First-principles data

At the r²SCAN+rVV10 level, a loss peak (mostly the Si-O stretch of O bonded to Si and Zn) in the infrared difference spectrum (after less before, reacting groups only, field normal to the surface, 20 cm-1 line width) of the step Zn-O-H* + Hf(NMe2)4 → Zn-O-Hf(NMe2)3* + HNMe2 (earlier: ZnMe2 binds at O-H and loses Me as CH4, then H2O replaces the grafted group's Me with OH, releasing CH4) on SiO₂(101) (α-cristobalite, 4.9 single silanols/nm²) (1.6 nm² cell) (remark: such values missed their lab check in r2SCAN+rVV10; the product may have lower forms) shows a harmonic vibrational wavenumber ν̃ of 1075 cm^-1.